Calculated properties

SrLa3Te4 (space group R-3m, no. 166)
functional: r2SCAN+rVV10
ω_p,mid/ω_p,max (principal values): 1
flat-surface solar absorptance: 59 %
visible light transmittance of a film 10 nm thick: 76 %
plasmonic quality factor −ε_1/ε_2 at 633 nm: 0.00
reflectance at 633 nm: 21 %
reflectivity difference ΔR between polarisations at λ = 633 nm: 3 points

Ni5InAs (space group P4/mmm)
functional: DFT (r2SCAN)
ω_p,mid/ω_p,max (principal values): 0.85
flat-surface solar absorptance: 36 %
visible light transmittance of a film 10 nm thick: 27 %
plasmonic quality factor −ε_1/ε_2 at 633 nm: 0.46
reflectance at 633 nm: 64 %
reflectivity difference ΔR between polarisations at λ = 633 nm: 0 points

PrMo2Si2C (space group P4/mmm, no. 123)
functional: r2SCAN+rVV10
ω_p,mid/ω_p,max (principal values): 1
flat-surface solar absorptance: 45 %
visible light transmittance of a film 10 nm thick: 25 %
plasmonic quality factor −ε_1/ε_2 at 633 nm: 0.00
reflectance at 633 nm: 55 %
reflectivity difference ΔR between polarisations at λ = 633 nm: 5 points

Zr5Al4 (space group P63/mcm)
functional: DFT (r2SCAN)
ω_p,mid/ω_p,max (principal values): 0.59
flat-surface solar absorptance: 44 %
plasmonic quality factor −ε_1/ε_2 at 1550 nm: 0.29
reflectance at 1550 nm: 70 %
reflectivity difference ΔR between polarisations at λ = 1550 nm: 13 points

Hf5Si4 (space group P41212, no. 92)
functional: DFT (r2SCAN)
ω_p,mid/ω_p,max (principal values): 1
flat-surface solar absorptance: 48 %
visible light transmittance of a film 10 nm thick: 25 %
plasmonic quality factor −ε_1/ε_2 at 633 nm: 0.00
reflectance at 633 nm: 48 %
reflectivity difference ΔR between polarisations at λ = 633 nm: 2 points

ZrNb4 (space group C2/m, no. 12)
functional: DFT (r2SCAN)
ω_p,mid/ω_p,max (principal values): 0.97
flat-surface solar absorptance: 30 %
visible light transmittance of a film 200 nm thick: 0.00 %
plasmonic quality factor −ε_1/ε_2 at 555 nm: 0.04
reflectance at 555 nm: 52 %
reflectivity difference ΔR between polarisations at λ = 555 nm: 2 points

LuFe2Al10 (space group Cmcm, no. 63)
functional: DFT (r2SCAN)
ω_p,mid/ω_p,max (principal values): 0.97
flat-surface solar absorptance: 40 %
visible light transmittance of a film 10 nm thick: 13 %
plasmonic quality factor −ε_1/ε_2 at 532 nm: 0.00
reflectance at 532 nm: 60 %
reflectivity difference ΔR between polarisations at λ = 532 nm: 7 points

Ca4MgSn3 (space group I4/mcm)
functional: r2SCAN+rVV10
ω_p,mid/ω_p,max (principal values): 1
flat-surface solar absorptance: 51 %
visible light transmittance of a film 200 nm thick: 0.00 %
plasmonic quality factor −ε_1/ε_2 at 555 nm: 0.00
reflectance at 555 nm: 46 %
reflectivity difference ΔR between polarisations at λ = 555 nm: 10 points